Calculated properties

La2Cu2Al in #15; r2SCAN meta-GGA; cell volume per atom: 23 Å³/atom
Ag2Au5Al3 in #15; r2SCAN meta-GGA; g(E_F): 0.23 per eV per atom